Calculated properties

Within DFT-r2SCAN, monoclinic Mg3Au7 (C2/m) is found to have a formation enthalpy of -0.44 eV atom⁻¹.
Within DFT-r2SCAN, rhombohedral SrNi2Pt (R-3m) is found to have a formation enthalpy of -0.34 eV atom⁻¹.
hexagonal FeNiSi (P-62m) was studied in DFT-r2SCAN, where its formation enthalpy equals -0.35 eV atom⁻¹.
monoclinic Ba8RhPt2Au (P2/m) was studied in DFT-r2SCAN, where its formation enthalpy equals -0.57 eV atom⁻¹.
NbV4Fe5 (P4/mmm) was studied in DFT-r2SCAN, where its formation enthalpy equals -0.03 eV atom⁻¹.
Sr2Mg3Au4Al (P-4m2) was studied in DFT-r2SCAN, where its formation enthalpy equals -0.63 eV atom⁻¹.
Within DFT-r2SCAN, orthorhombic YZrB4 (Immm) is found to have a formation enthalpy of -0.82 eV atom⁻¹.
Within DFT-r2SCAN, monoclinic Cs3Mg2CoH9 (C2/m) is found to have a formation enthalpy of -0.29 eV atom⁻¹.
Within DFT-r2SCAN, orthorhombic Cu3MgO4 (Pmm2) is found to have a formation enthalpy of -1.26 eV atom⁻¹.
orthorhombic HoZn2 (Imma) was studied in DFT-r2SCAN, where its formation enthalpy equals -0.46 eV atom⁻¹.
monoclinic V8WMo4 (Cm) was studied in DFT-r2SCAN, where its formation enthalpy equals -0.03 eV atom⁻¹.
Sc3ZnN (Imma) was studied in DFT-r2SCAN, where its formation enthalpy equals -1.11 eV atom⁻¹.
trigonal KMnCrF6 (P-31c) was studied in r2SCAN+U, where its formation enthalpy equals -3.05 eV atom⁻¹.
TbMnO4 (I41/amd) was studied in r2SCAN+U, where its formation enthalpy equals -2.55 eV atom⁻¹.
monoclinic NaZnBe2F8 (C2/m) was studied in DFT-r2SCAN, where its formation enthalpy equals -2.85 eV atom⁻¹.
Within r2SCAN+rVV10, CuTe2 (Pnnm) is found to have a formation enthalpy of -0.02 eV atom⁻¹.